## MoO2I2* + H* → MoO2I* + HI* on Mo(321)
harmonic transition-state theory on r2SCAN+rVV10//rev-vdW-DF2 results
remark: the same calculation in rev-vdW-DF2 missed its lab check on barriers; only an estimate, as no saddle converged
log10 of the forward rate constant in site⁻¹ s⁻¹ at 200 °C and unit coverages: -13.5
log10 of the forward rate constant in site⁻¹ s⁻¹ at 300 °C and unit coverages: -8.7
log10 of the forward rate constant in site⁻¹ s⁻¹ at 400 °C and unit coverages: -5.4

## reaction N2H4* → 2 NH2* on Ru(0001) precovered with 1.3 PhEt per nm², 1.59 nm² cell, PhEt: ethylbenzene
harmonic transition-state theory on rev-vdW-DF2 results
remark: this method missed its lab check on clean surfaces' barriers
lg(k_fwd/s⁻¹) at 200 °C: 10.6
lg(k_fwd/s⁻¹) at 300 °C: 11.1
lg(k_fwd/s⁻¹) at 400 °C: 11.4
log10(k_rev/s⁻¹) at 300 °C, per site at unit coverages: -4.6